Relaxed structures from a DFT study of an O vacancy near the interface of amorphous Al2O3 on monolayer MoS2

They can include metastable forms and reference structures, such as a clean host or a free molecule. Learned potentials proposed many of the starting structures, and made any amorphous part.

A periodic cell (Al60H8Mo16O93S32), relaxed in r2SCAN+rVV10:
209
Lattice="12.6898 0 0 0 10.9897 0 0 0 19.6064" pbc="T T T"
S 4.317 1.399 1.435
S 7.438 1.375 1.54
S 10.597 1.384 1.516
S 2.671 4.113 1.53
S 5.85 4.128 1.524
S 9.024 4.119 1.532
S 12.194 4.116 1.533
S 1.086 6.856 1.516
S 4.252 6.876 1.525
S 7.43 6.881 1.53
S 10.588 6.864 1.535
S 5.826 9.622 1.54
S 9.003 9.626 1.538
S 1.085 1.295 1.63
S 2.633 9.635 1.567
S 12.152 9.576 1.594
Mo 12.086 0.424 3.122
Mo 2.845 0.539 3.097
Mo 5.816 0.491 3.087
Mo 9.039 0.479 3.1
Mo 1.088 3.198 3.094
Mo 4.276 3.168 3.075
Mo 7.433 3.215 3.086
Mo 10.605 3.196 3.096
Mo 9.006 5.947 3.084
Mo 2.668 5.952 3.083
Mo 5.847 5.962 3.083
Mo 12.201 5.958 3.087
Mo 1.028 8.639 3.112
Mo 4.244 8.694 3.092
Mo 7.419 8.714 3.086
Mo 10.561 8.682 3.114
S 1.09 1.325 4.618
S 7.429 1.385 4.646
S 2.683 4.118 4.626
S 5.839 4.123 4.635
S 9.017 4.124 4.646
S 12.21 4.126 4.624
S 4.252 6.867 4.645
S 7.427 6.881 4.634
S 2.643 9.628 4.622
S 5.83 9.624 4.641
S 4.325 1.41 4.722
S 10.59 1.398 4.696
S 1.088 6.839 4.679
S 10.579 6.849 4.652
S 8.985 9.623 4.661
S 12.156 9.582 4.674
H 2.161 10.891 6.492
H 8.275 6.993 6.733
H 8.67 1.529 6.897
H 3.115 2.341 7.31
O 11.25 3.541 7.288
O 2.154 2.659 7.393
O 2.179 10.984 7.46
O 9.187 1.563 7.712
O 11.615 6.585 7.731
O 8.476 6.957 7.693
O 10.478 9.172 7.737
O 12.168 0.684 7.847
O 4.637 2.189 7.842
Al 10.928 2.013 7.938
O 6.655 4.655 8.001
O 3.864 4.94 8.02
O 1.017 5.36 8.034
Al 11.951 4.842 8.124
O 2.669 7.66 8.123
Al 1.147 1.385 8.224
Al 0.68 7.146 8.23
Al 10.168 7.552 8.167
O 0.673 8.991 8.207
Al 2.258 4.177 8.313
Al 11.87 9.959 8.274
Al 5.239 3.756 8.363
Al 2.582 9.455 8.356
O 4.539 9.994 8.443
Al 7.095 6.174 8.595
O 5.583 7.25 8.597
Al 5.132 0.738 8.665
Al 3.91 6.566 8.679
O 6.77 1.199 9.149
O 0.355 2.777 9.243
Al 8.519 1.511 9.403
Al 5.539 8.836 9.394
O 2.048 1.043 9.744
O 10.501 1.997 9.721
O 11.468 4.747 9.851
O 10.048 7.236 9.892
O 2.641 3.846 10.006
O 0.165 7.265 9.996
O 9.212 0.029 10.147
O 5.251 3.69 10.205
O 2.338 9.536 10.212
O 11.922 9.969 10.154
O 7.518 6.292 10.323
O 6.874 9.408 10.346
O 4.736 0.816 10.444
O 3.477 6.374 10.444
Al 0.646 8.905 10.471
Al 1.598 2.58 10.567
Al 11.671 3.086 10.622
O 7.916 2.605 10.714
Al 11.454 6.307 10.677
Al 10.895 0.332 10.806
Al 6.076 2.134 10.814
Al 3.109 0.3 10.942
O 4.672 8.643 10.914
Al 3.877 4.657 11.044
Al 8.173 10.174 11.221
Al 8.89 7.2 11.319
O 12.246 1.279 11.408
Al 3.18 7.895 11.482
O 0.452 3.358 11.773
Al 6.68 5.75 11.777
O 9.178 8.874 11.937
Al 5.599 9.916 11.867
O 10.424 3.546 12.048
O 2.469 1.755 12.079
Al 8.676 3.23 12.135
O 10.221 6.314 12.097
O 1.363 8.226 12.099
O 6.969 0.156 12.173
O 12.532 5.778 12.201
O 5.101 5.228 12.36
O 3.83 10.444 12.392
O 10.235 0.013 12.542
O 2.783 4.406 12.522
O 5.711 2.392 12.602
O 7.488 4.418 12.67
O 7.67 6.891 12.723
Al 0.546 1.71 12.818
Al 0.936 4.485 13.054
Al 10.81 4.983 13.082
Al 0.576 7.066 13.169
O 3.699 7.368 13.165
O 6.037 9.014 13.334
O 8.603 1.986 13.372
Al 10.149 9.428 13.357
O 1.22 0.182 13.631
Al 3.072 2.796 13.591
Al 6.864 1.348 13.679
Al 5.883 3.926 13.732
Al 10.111 1.243 13.784
Al 3.452 5.678 13.822
Al 2.958 10.921 13.806
O 11.815 1.665 14.053
O 1.322 2.948 14.099
Al 7.917 5.828 14.105
O 1.582 5.892 14.053
Al 4.637 8.431 14.238
O 12.042 4.457 14.299
O 9.451 4.903 14.281
O 11.626 9.7 14.404
O 4.127 4.002 14.498
O 12.047 7.213 14.478
O 3.581 1.363 14.608
O 9.088 8.822 14.659
O 6.356 5.388 14.773
Al 0.032 0.037 14.92
O 6.724 0.035 14.909
O 6.609 2.72 14.852
Al 7.159 9.258 14.893
O 3.391 9.591 14.892
O 9.743 0.461 15.313
Al 12.402 2.91 15.369
O 3.641 6.178 15.598
O 5.72 8.394 15.619
Al 12.48 5.714 15.677
O 8.193 6.671 15.752
Al 12.359 8.455 15.77
Al 9.778 7.313 15.868
Al 9.646 4.48 16.026
O 0.89 9.716 15.979
O 0.237 1.332 16.187
O 10.558 2.951 16.192
O 10.749 5.867 16.339
Al 3.837 1.521 16.383
Al 4.03 4.553 16.383
Al 9.618 9.966 16.353
O 0.409 4.205 16.503
O 0.761 7.065 16.512
Al 2.598 9.658 16.473
Al 6.739 2.891 16.612
Al 6.784 5.628 16.6
O 10.75 8.575 16.628
O 7.903 9.741 16.635
O 3.057 3.046 16.716
Al 6.749 0.171 16.77
Al 9.634 1.547 16.757
O 8.072 4.263 16.767
O 5.474 1.468 16.934
Al 2.488 6.763 16.862
O 5.608 4.233 17.006
O 2.713 0.309 17.145
O 7.922 1.575 17.111
Al 5.274 8.213 17.308
O 3.346 8.28 17.297
Al 1.74 3.85 17.587
O 10.218 0.139 17.688
Al 1.064 0.88 17.667
O 2.724 5.277 17.741
O 6.059 6.774 17.704
O 5.591 9.942 17.775
H 11.112 10.979 18.106
O 0.027 10.758 18.446
O 1.204 2.451 18.534
H 5.251 10.299 18.608
H 0.076 10.377 19.335
H 1.107 2.347 19.515

A periodic cell (Al60H8Mo16O93S32), relaxed in r2SCAN+rVV10:
209
Lattice="12.6898 0 0 0 10.9897 0 0 0 19.6064" pbc="T T T"
S 3.616 1.658 1.52
S 6.783 1.657 1.519
S 9.953 1.656 1.526
S 2.017 4.397 1.545
S 5.195 4.399 1.519
S 8.367 4.402 1.516
S 11.55 4.401 1.515
S 0.444 7.149 1.496
S 3.623 7.141 1.511
S 6.783 7.148 1.523
S 9.946 7.159 1.513
S 2.045 9.89 1.526
S 5.204 9.895 1.52
S 8.367 9.898 1.52
S 11.512 9.898 1.531
S 0.413 1.67 1.594
Mo 2.033 0.742 3.079
Mo 5.199 0.739 3.078
Mo 8.364 0.738 3.079
Mo 11.529 0.732 3.096
Mo 0.434 3.507 3.115
Mo 3.613 3.485 3.087
Mo 6.783 3.487 3.08
Mo 9.958 3.497 3.076
Mo 2.03 6.239 3.069
Mo 5.199 6.226 3.08
Mo 8.37 6.232 3.074
Mo 11.544 6.242 3.056
Mo 0.426 8.977 3.058
Mo 3.628 8.966 3.075
Mo 6.789 8.982 3.082
Mo 9.948 8.984 3.087
S 3.616 1.648 4.632
S 6.781 1.656 4.641
S 9.947 1.666 4.633
S 5.199 4.396 4.644
S 8.371 4.403 4.639
S 11.531 4.441 4.625
S 3.614 7.142 4.638
S 6.786 7.147 4.637
S 9.961 7.148 4.627
S 0.439 7.153 4.621
S 2.018 9.873 4.589
S 5.2 9.897 4.638
S 8.367 9.9 4.647
S 11.544 9.886 4.642
S 0.438 1.654 4.654
S 2.034 4.424 4.65
H 1.966 10.659 6.564
H 8.309 6.991 6.754
H 9.031 1.967 7.062
H 3.21 2.331 7.306
O 11.374 3.512 7.317
O 2.239 2.639 7.352
O 2.282 10.918 7.444
O 11.647 6.587 7.675
O 8.503 6.9 7.699
O 10.543 9.154 7.654
O 12.343 0.644 7.83
O 4.711 2.043 7.775
O 9.447 1.636 7.865
O 0.751 8.909 7.856
O 6.633 4.561 7.989
O 1.068 5.348 8.047
O 3.845 4.795 8.108
Al 12 4.894 8.1
Al 1.335 1.32 8.225
Al 11.239 2.031 8.164
Al 10.219 7.553 8.166
Al 11.992 9.88 8.211
Al 0.767 7.15 8.273
O 2.723 7.578 8.285
Al 5.241 3.612 8.399
Al 2.546 9.385 8.434
O 4.546 9.892 8.423
Al 2.19 4.059 8.471
Al 7.111 6.075 8.594
O 5.603 7.136 8.586
Al 5.161 0.615 8.684
Al 3.943 6.421 8.766
O 6.829 1.076 9.114
O 0.494 2.773 9.202
Al 8.544 1.402 9.401
Al 5.523 8.729 9.375
O 2.345 1.109 9.669
O 11.571 4.835 9.835
O 10.87 1.931 9.927
O 10.095 7.219 9.871
O 0.235 7.324 9.994
O 12.026 9.903 10.013
O 9.368 0.044 10.177
O 5.253 3.408 10.196
O 2.623 3.769 10.159
O 6.89 9.35 10.238
O 2.197 9.65 10.207
O 7.59 6.187 10.297
O 4.858 0.558 10.495
O 3.66 6.189 10.527
O 8.018 2.575 10.636
Al 1.607 2.397 10.656
Al 11.778 3.283 10.669
Al 11.515 6.4 10.729
Al 11.217 0.292 10.824
Al 0.631 8.876 10.834
Al 6.2 1.938 10.86
O 4.646 8.575 10.896
Al 3.136 0.168 10.953
Al 3.981 4.475 11.115
Al 8.233 10.101 11.092
Al 8.919 7.141 11.29
O 0.153 0.944 11.393
Al 3.388 7.593 11.641
O 0.489 3.277 11.833
Al 6.836 5.606 11.775
O 9.169 8.822 11.822
Al 5.633 9.951 11.755
O 7.056 0.18 11.995
O 10.558 3.536 12.018
O 2.611 1.69 12.144
Al 8.843 3.12 12.067
O 10.213 6.208 12.068
O 1.692 8.003 12.143
O 12.548 5.748 12.249
O 5.31 4.986 12.286
O 3.905 10.361 12.424
O 10.67 10.796 12.509
O 5.875 2.289 12.626
O 2.859 4.419 12.645
O 7.705 4.315 12.676
O 7.734 6.8 12.724
Al 0.751 1.557 12.926
Al 10.61 9.031 12.964
Al 0.992 4.472 13.094
Al 10.935 4.941 13.085
Al 0.361 7.256 13.13
O 8.84 1.788 13.194
O 6.212 9.027 13.187
O 3.975 7.169 13.319
Al 7.094 1.253 13.621
Al 3.203 2.732 13.624
Al 10.333 1.02 13.718
Al 6.089 3.829 13.691
O 1.426 0.054 13.812
Al 3.164 10.843 13.888
Al 3.357 5.631 14.024
O 12.006 1.562 14.097
O 1.474 2.881 14.137
Al 8.116 5.75 14.1
O 1.531 5.917 14.153
Al 4.926 8.404 14.178
O 12.179 4.37 14.301
O 9.636 4.807 14.306
O 4.339 3.909 14.481
O 9.5 8.668 14.466
O 3.752 1.32 14.665
O 12.076 7.191 14.705
O 6.892 2.631 14.82
O 6.564 5.27 14.805
Al 7.527 9.148 14.769
O 6.968 10.91 14.805
O 3.685 9.518 14.95
O 11.744 9.801 15.031
Al 0.296 10.983 15.144
O 9.785 0.452 15.239
Al 12.599 2.86 15.391
O 6.051 8.249 15.505
Al 0.074 5.675 15.666
O 8.483 6.594 15.706
O 3.648 5.898 15.816
Al 10.154 7.16 15.756
Al 9.927 4.369 16.035
Al 12.554 8.417 16.048
Al 10.066 9.821 16.046
O 10.824 2.843 16.239
Al 4.44 4.364 16.245
O 0.543 1.338 16.277
O 1.189 9.663 16.27
Al 4.107 1.469 16.415
O 11.023 5.69 16.4
O 8.272 9.637 16.44
O 0.695 4.148 16.477
Al 2.927 9.556 16.54
Al 7.095 0.039 16.648
Al 7.043 2.775 16.588
Al 7.12 5.533 16.592
O 0.982 7.034 16.639
Al 9.87 1.424 16.697
O 3.375 3.043 16.818
O 8.356 4.153 16.781
O 10.9 8.359 16.815
O 5.761 1.339 16.883
O 5.926 4.112 17.047
Al 2.657 6.647 17.128
O 3.054 0.233 17.227
O 8.179 1.464 17.153
Al 5.607 8.096 17.201
O 3.675 8.161 17.343
O 10.582 0.035 17.52
Al 1.988 3.849 17.618
Al 1.396 0.807 17.699
O 6.358 6.668 17.689
O 5.974 9.811 17.695
H 11.359 10.913 18.095
O 2.643 5.314 18.215
H 5.454 10.254 18.374
O 1.554 2.389 18.569
O 0.388 10.87 18.749
H 0.533 9.941 18.935
H 1.038 2.397 19.396

A periodic cell (Al60H8Mo16O93S32, charge +2), relaxed in r2SCAN+rVV10:
209
Lattice="12.6898 0 0 0 10.9897 0 0 0 19.6064" pbc="T T T"
S 6.741 2.344 1.541
S 9.909 2.334 1.547
S 3.58 2.351 1.549
S 1.976 5.088 1.548
S 5.157 5.092 1.541
S 8.325 5.088 1.54
S 11.502 5.091 1.541
S 0.394 7.845 1.542
S 3.577 7.837 1.547
S 9.906 7.842 1.546
S 0.362 2.348 1.613
S 6.74 7.834 1.555
S 1.998 10.587 1.577
S 5.158 10.583 1.571
S 8.319 10.575 1.556
S 11.463 10.581 1.586
Mo 1.992 1.442 3.11
Mo 5.161 1.436 3.108
Mo 8.32 1.428 3.103
Mo 11.478 1.419 3.132
Mo 0.389 4.189 3.124
Mo 3.574 4.181 3.102
Mo 6.738 4.171 3.101
Mo 9.917 4.174 3.096
Mo 1.984 6.927 3.099
Mo 5.158 6.917 3.108
Mo 8.327 6.918 3.101
Mo 11.496 6.922 3.095
Mo 0.38 9.666 3.113
Mo 3.579 9.659 3.116
Mo 6.742 9.662 3.122
Mo 9.9 9.659 3.127
S 1.978 10.588 4.637
S 0.398 2.345 4.674
S 6.741 2.347 4.669
S 3.581 2.354 4.655
S 9.894 2.356 4.66
S 1.99 5.1 4.665
S 5.159 5.087 4.664
S 8.329 5.083 4.651
S 11.488 5.102 4.658
S 0.392 7.829 4.662
S 3.571 7.83 4.667
S 6.743 7.826 4.673
S 9.912 7.82 4.666
S 5.157 10.592 4.675
S 8.319 10.589 4.677
S 11.485 10.573 4.687
H 2.267 10.675 6.734
H 8.766 6.088 6.758
H 9.248 0.372 7.084
O 11.589 3.318 7.158
H 3.258 2.03 7.384
O 2.297 2.325 7.514
O 9.499 1.154 7.587
O 8.75 6.506 7.636
O 4.898 1.905 7.662
O 11.779 6.391 7.712
O 2.361 10.735 7.703
O 10.652 8.98 7.758
O 12.348 0.451 7.926
Al 11.158 1.839 7.915
O 6.817 4.385 7.885
O 3.994 4.588 7.902
O 1.176 5.12 8.041
O 2.831 7.34 8.02
Al 12.104 4.65 8.112
O 0.843 8.736 8.133
Al 10.319 7.348 8.166
Al 5.421 3.469 8.295
Al 2.387 3.909 8.322
Al 0.843 6.917 8.29
Al 1.286 1.092 8.433
O 5.737 6.93 8.354
Al 2.707 9.098 8.445
O 4.681 9.734 8.377
Al 12.061 9.714 8.363
Al 5.373 0.469 8.537
Al 7.261 5.9 8.523
Al 4.108 6.237 8.479
Al 5.85 8.566 9.05
O 7.062 0.858 9.059
O 7.488 8.969 9.11
Al 8.829 1.416 9.316
O 0.487 2.509 9.353
O 10.486 2.202 9.512
O 11.683 4.595 9.844
O 10.196 7.048 9.887
O 2.033 0.702 10.041
O 2.797 3.601 10.012
O 5.452 3.451 10.148
O 0.349 7.016 10.057
O 4.839 0.831 10.207
O 12.145 9.696 10.218
O 9.489 10.934 10.198
O 7.627 6.001 10.276
O 3.873 6.08 10.277
O 2.541 8.796 10.295
Al 8.07 9.924 10.399
O 8.058 2.434 10.604
Al 11.713 2.907 10.617
Al 6.318 1.81 10.721
Al 1.721 2.422 10.678
Al 11.58 6.129 10.716
O 5.252 8.443 10.757
Al 0.772 8.584 10.763
Al 4.079 4.385 11.004
Al 3.426 0.428 11.056
Al 3.709 7.644 11.145
Al 11.017 10.754 11.104
Al 8.953 6.971 11.234
O 12.01 1.129 11.539
O 6.889 10.738 11.502
O 8.726 8.714 11.581
Al 6.827 5.431 11.743
O 0.543 3.1 11.86
Al 8.887 3.029 12
O 10.567 3.503 11.99
O 2.785 1.716 12.137
O 10.311 6.209 12.119
Al 5.669 9.599 12.051
O 12.595 5.591 12.315
O 3.97 10.278 12.313
O 5.249 4.92 12.377
O 2.86 4.304 12.507
O 0.832 8.354 12.471
O 6.037 2.034 12.55
O 7.657 4.122 12.668
O 7.754 6.599 12.715
O 10.425 10.417 12.78
Al 0.459 1.535 12.903
O 3.765 7.242 12.863
O 8.921 1.681 13.111
Al 1.032 4.333 13.122
Al 10.937 4.856 13.106
Al 9.063 9.384 13.148
Al 0.487 6.953 13.35
Al 7.276 1.093 13.524
O 6.013 8.681 13.49
Al 3.531 5.593 13.626
O 1.29 0.047 13.666
Al 3.141 2.593 13.691
Al 6.103 3.579 13.698
Al 10.281 0.849 13.848
Al 3.027 10.638 13.767
O 7.749 10.412 13.939
Al 8.06 5.571 14.113
O 1.672 5.783 14.116
O 11.896 1.477 14.205
O 1.423 2.78 14.157
O 9.605 4.689 14.317
O 12.152 4.29 14.387
Al 4.648 7.994 14.409
O 4.266 3.793 14.504
O 3.719 1.074 14.589
O 9.163 8.43 14.638
O 12.03 7.081 14.723
O 6.865 2.266 14.835
O 6.547 4.982 14.813
O 3.467 9.324 14.863
Al 7.297 9.004 15.013
Al 0.26 10.864 15.132
O 3.951 6.443 15.218
O 11.583 9.819 15.241
O 9.65 0.475 15.417
Al 12.51 2.74 15.475
Al 12.581 5.55 15.806
O 8.324 6.364 15.799
Al 9.94 7.06 15.829
O 5.813 8.43 15.813
Al 12.407 8.34 16.037
Al 9.849 4.235 16.053
O 1.12 9.486 16.103
Al 9.984 9.814 16.206
Al 4.099 1.12 16.336
O 0.561 1.222 16.284
Al 4.347 4.121 16.298
O 10.781 2.751 16.378
O 10.874 5.607 16.459
Al 2.81 9.397 16.508
Al 7.01 2.494 16.605
O 0.584 4.026 16.569
Al 7.014 5.263 16.611
Al 2.722 6.594 16.575
O 0.953 6.864 16.599
O 8.084 9.676 16.555
O 3.363 2.657 16.717
O 5.754 0.904 16.826
O 8.283 3.888 16.754
O 10.735 8.245 16.844
Al 9.785 1.373 16.916
O 5.857 3.789 17.027
O 2.998 0.014 17.228
O 3.078 5.018 17.253
O 3.56 8.021 17.338
Al 2.028 3.592 17.406
Al 5.461 7.921 17.436
Al 7.045 10.805 17.397
O 8.089 1.32 17.508
O 6.143 6.386 17.639
Al 1.395 0.705 17.73
O 10.444 10.92 17.707
H 11.309 10.779 18.154
O 6.021 9.499 18.28
O 1.623 2.301 18.57
O 0.299 10.678 18.572
H 5.587 9.769 19.109
H 0.514 10.113 19.316
H 1.048 2.417 19.362

A periodic cell (Al60H8Mo16O93S32, charge +1, net moment 1 μB), relaxed in r2SCAN+rVV10:
209
Lattice="12.6898 0 0 0 10.9897 0 0 0 19.6064" pbc="T T T"
S 3.551 1.693 1.499
S 6.717 1.692 1.5
S 9.883 1.691 1.512
S 1.949 4.44 1.513
S 5.132 4.437 1.498
S 8.299 4.44 1.499
S 11.476 4.44 1.497
S 0.371 7.189 1.482
S 3.557 7.178 1.491
S 6.717 7.185 1.507
S 9.876 7.196 1.501
S 1.976 9.928 1.514
S 5.139 9.931 1.503
S 8.299 9.932 1.508
S 11.439 9.936 1.52
S 0.339 1.702 1.577
Mo 1.961 6.279 3.049
Mo 11.475 6.278 3.043
Mo 0.354 9.014 3.046
Mo 1.965 0.783 3.06
Mo 5.132 0.776 3.058
Mo 8.295 0.774 3.064
Mo 11.458 0.769 3.086
Mo 0.364 3.545 3.088
Mo 3.547 3.523 3.06
Mo 6.715 3.523 3.061
Mo 9.888 3.534 3.06
Mo 5.132 6.262 3.061
Mo 8.301 6.267 3.059
Mo 3.561 9.003 3.054
Mo 6.72 9.017 3.067
Mo 9.878 9.02 3.076
S 0.371 1.696 4.635
S 3.551 1.689 4.609
S 6.711 1.692 4.623
S 9.875 1.704 4.62
S 5.13 4.432 4.622
S 8.301 4.438 4.623
S 1.966 4.459 4.622
S 11.464 4.473 4.608
S 0.372 7.188 4.605
S 3.547 7.178 4.617
S 6.716 7.181 4.623
S 9.892 7.182 4.615
S 1.951 9.912 4.569
S 5.13 9.934 4.62
S 8.296 9.937 4.634
S 11.474 9.924 4.631
H 2.033 10.666 6.522
H 8.372 6.936 6.781
H 9.124 1.919 7.067
H 3.241 2.329 7.308
O 2.268 2.637 7.349
O 11.402 3.515 7.32
O 2.334 10.915 7.412
O 11.681 6.594 7.709
O 8.547 6.885 7.733
O 10.564 9.149 7.678
O 12.375 0.626 7.842
O 4.747 2.056 7.792
O 9.523 1.629 7.893
O 0.786 8.914 7.897
O 6.691 4.559 8.018
O 1.099 5.346 8.049
O 3.898 4.805 8.104
Al 12.029 4.891 8.103
Al 1.365 1.303 8.199
Al 11.319 2.05 8.211
Al 10.244 7.553 8.2
Al 12.012 9.878 8.216
Al 0.796 7.146 8.268
O 2.768 7.578 8.253
Al 5.292 3.621 8.406
Al 2.251 4.076 8.433
Al 2.623 9.385 8.387
O 4.613 9.898 8.408
Al 7.16 6.07 8.635
O 5.654 7.134 8.598
Al 5.222 0.623 8.678
Al 3.989 6.433 8.76
O 6.882 1.084 9.125
O 0.46 2.724 9.192
Al 8.604 1.41 9.418
Al 5.594 8.738 9.362
O 2.348 1.084 9.655
O 11.593 4.834 9.845
O 10.124 7.231 9.915
O 10.861 1.933 9.973
O 0.277 7.321 10.011
O 12.049 9.874 10.038
O 2.626 3.743 10.12
O 9.401 0.025 10.196
O 5.29 3.446 10.216
O 2.297 9.623 10.173
O 6.945 9.346 10.264
O 7.612 6.197 10.35
O 4.893 0.585 10.486
O 3.646 6.194 10.518
Al 1.599 2.374 10.628
O 8.042 2.572 10.659
Al 11.761 3.292 10.697
Al 11.557 6.392 10.734
Al 0.731 8.903 10.721
Al 11.22 0.273 10.843
Al 3.184 0.187 10.939
Al 6.226 1.952 10.868
O 4.706 8.571 10.871
Al 3.98 4.458 11.09
Al 8.267 10.109 11.13
O 0.158 0.894 11.396
Al 8.957 7.16 11.351
Al 3.403 7.646 11.589
O 0.489 3.237 11.832
Al 6.815 5.632 11.82
Al 5.667 9.926 11.77
O 9.188 8.842 11.92
O 7.075 0.167 12.034
O 10.55 3.597 12.043
O 2.608 1.643 12.13
Al 8.836 3.153 12.09
O 10.315 6.306 12.134
O 1.669 8.077 12.136
O 12.635 5.73 12.235
O 5.262 5.033 12.356
O 3.92 10.329 12.396
O 10.649 10.823 12.541
O 5.869 2.289 12.638
O 2.911 4.296 12.596
O 7.67 4.319 12.695
O 7.763 6.8 12.768
Al 0.763 1.529 12.911
Al 1.059 4.397 13.093
Al 10.96 4.985 13.122
O 8.828 1.824 13.221
Al 0.673 7.049 13.2
O 3.975 7.198 13.237
O 6.212 9.011 13.224
Al 10.517 9.136 13.174
Al 7.084 1.247 13.643
Al 3.232 2.688 13.623
Al 10.315 1.069 13.732
O 1.404 0.026 13.794
Al 6.066 3.804 13.75
Al 3.143 10.8 13.848
Al 3.578 5.553 13.904
O 11.995 1.571 14.081
O 1.482 2.845 14.138
Al 8.085 5.734 14.138
O 1.714 5.835 14.071
Al 4.9 8.372 14.186
O 12.21 4.394 14.32
O 9.625 4.829 14.316
O 4.316 3.874 14.536
O 3.77 1.254 14.625
O 12.26 7.181 14.612
O 9.417 8.617 14.567
O 6.878 2.605 14.848
O 6.536 5.253 14.811
Al 7.458 9.149 14.799
O 6.959 10.907 14.84
O 3.637 9.474 14.919
O 11.676 9.741 14.861
Al 0.244 10.938 15.095
O 9.772 0.446 15.241
Al 12.575 2.83 15.385
O 6.014 8.25 15.532
Al 0.003 5.642 15.715
O 3.793 6.01 15.669
O 8.38 6.552 15.79
Al 9.974 7.192 15.909
Al 9.857 4.371 16.044
Al 12.546 8.361 15.972
Al 10.019 9.841 16.09
O 10.778 2.854 16.221
O 1.128 9.609 16.166
O 0.48 1.287 16.261
Al 4.091 1.404 16.376
Al 4.268 4.412 16.41
O 10.956 5.738 16.377
O 0.623 4.118 16.518
Al 2.864 9.53 16.5
O 8.245 9.626 16.491
Al 6.977 2.75 16.617
Al 7.008 5.488 16.618
O 0.981 6.953 16.642
Al 7.063 0.024 16.694
Al 9.834 1.43 16.707
O 3.287 2.916 16.754
O 8.292 4.133 16.801
O 10.919 8.377 16.786
O 5.728 1.304 16.907
O 5.836 4.078 17.049
Al 2.711 6.635 16.952
O 2.999 0.185 17.189
O 8.149 1.451 17.176
Al 5.552 8.082 17.221
O 3.623 8.158 17.324
O 10.577 0.029 17.498
Al 1.96 3.748 17.572
Al 1.363 0.784 17.68
O 6.261 6.635 17.712
O 5.94 9.786 17.727
O 2.942 5.151 17.851
H 11.356 10.875 18.075
H 5.429 10.221 18.42
O 1.514 2.352 18.576
O 0.32 10.806 18.644
H 0.575 10.042 19.161
H 0.958 2.354 19.382
